Na₃Sr₂CaSb₂Bi(010) (Amm2, no. 38), film thickness 20.9 Å | DFT-HSE06 (remark: doubtful: it includes the strain energy of another functional's geometry) | specific surface energy: 0.6 J m⁻²
Pt₂BiSe₃ (R-3m, no. 166), substitutional In on the Bi site, sublattice concentration 1/4 | r²SCAN+D3(BJ) | near-Fermi-level density of states (DOS, window half-width ≈ 0.4 eV): 0.373 states/eV per atom
GeS₂ (I-42d, no. 122) | DFT-HSE06 | a-axis length: 5.729 angstrom | lattice parameter c: 9.019 angstrom; vs measured: a = 5.48, c = 9.14 Å (II)
Ru₂Co₃Ni₂(010) (Cm, no. 8), film thickness 7.1 Å | DFT-PBEsol | specific surface energy: 3.0 J m⁻²
Mg₈YAg₄ (C2/m, no. 12) | DFT-r2SCAN | a-axis length: 11.26 angstrom | length of lattice vector b: 9.757 angstrom | lattice parameter c: 5.625 angstrom
HfZr₅MnZn₅ (Imm2, no. 44) | r²SCAN+rVV10 | near-Fermi-level density of states (DOS, window half-width ≈ 0.4 eV): 0.508 states/eV per atom
Hg₂SeTe(100) (Pmn2₁, no. 31), film thickness 4.5 Å | mBEEF | IP: 5.5 eV
Y₂IrRh (P4/mmm, no. 123), substitutional Fe on the Rh site, sublattice concentration 1/8 | r²SCAN+rVV10 | substitution energy E_sub: 2.3 eV